DFT-PBEsol predicts that Sc₂GeS (R-3m, #166) has a lowest zone-center optical phonon frequency (negative if imaginary) of 189.6 1/cm, a phonon contribution to the basal-plane electrical resistivity at 300 K of 30.67 uOhm cm, a 300 K lattice-scattering resistivity along c of 45.02 uOhm cm, an electron-phonon interaction constant lambda of 0.258 and an electronic mean free path ℓ at 300 K of 8.581 nm.
hybrid DFT (HSE06) gives Ta3Ru2In3 (P-62m) a ΔEf of -0.19 eV atom⁻¹.
DFT (LDA) predicts that Ta₃HfC₄ (Pm-3m, #221) has a density of states within about 0.2 eV of the Fermi energy of 0.274 states/eV per atom.
DD-RSH-CAM predicts that AlIn₂P₂As (I-4m2, #119) has a computed smallest direct gap of 1.588 eV.
DFT-PBEsol gives ordered Ga₀.₂₅Al₁.₇₅NAs (R3m, #160) a ΔEf of -0.48 eV atom⁻¹.
AM05 predicts that ordered Mg₀.₂Cd₀.₄Zn₀.₄O (R3m, #160) ((10-10) plane strained biaxially by -2%) has a computed smallest direct gap of 0.329 eV.
DFT-PBEsol gives MnAu2Ga (Fm-3m) (+2.4% uniaxial strain along [110]) (remark: doubtful: the k-mesh, or the interpolation on it, may be too coarse) a longitudinal stress in uniaxial tension (+) or compression (−) of 0.517 GPa.
PET-OMAD-S (machine-learned potential) gives NaKRbSb (P6₃mc, #186) an elastic stiffness c44 of 7.30 GPa, a Poisson's ratio (Hill) of 0.240, a longitudinal wave speed cL in a polycrystal of 2.942 km s⁻¹, an aggregate shear-wave velocity VS of 1.721 km s⁻¹ and a Debye temperature ΘD from the average sound velocity of 168.5 K.
MACE-MPA-0 (machine-learned potential) predicts that BaNiPF (P4/nmm) (remark: doubtful: it relaxed to a cell whose proportions differ from the given one's by over 8%) has a bulk modulus B0 of 91 GPa.
DFT (r2SCAN) predicts that TaBa₂O₄ (I4/mmm, #139) has a ΔEf of -3.05 eV atom⁻¹.
DFT (r2SCAN) predicts that RuW₂Nb₂C₅ (P3m1, #156) has a ρ(300 K) of 34.4 uOhm cm.
DFT-PBEsol predicts that La2Co5PtAl4 (Cmmm) has a density of states within about 0.4 eV of the Fermi energy of 0.983 states/eV per atom, a spin polarisation near the Fermi level of -5.90 %, a GH of 73.12 GPa, an E_Hill of 186.0 GPa, a highest zone-center phonon frequency of the computed cell of 411.5 1/cm and a maximum local spin moment of 0.262 Bohr magnetons.